DFT results

* freestanding Hf₀.₅Zr₀.₅O₂ membrane with (101) faces and 6 cation layers, derived from the tetragonal P42/nmc polymorph, indexed on a 3.6 × 3.6 × 5.2 Å cell, Hf and Zr in alternate planes, with 2 H2O taken up on each face, doped with 2 N for O and 1 O vacancy per 45 Å² cell, dopants in the second cation layer at the face with the higher vacuum level before doping: one-shot HSE06 on r2SCAN+rVV10 orbitals and geometries (remark: not checked against measurements; includes a lasting rearrangement of the host; sensitive to the arrangement of H; the k-mesh can miss a band edge) ionisation energy (face with the higher vacuum level before doping) 6.04 eV, ionisation energy (face with the lower vacuum level before doping) 6.84 eV, electron affinity (face with the higher vacuum level before doping) 1.34 eV, electron affinity (face with the lower vacuum level before doping) 2.14 eV, calculated band gap (counting any surface states) 4.70 eV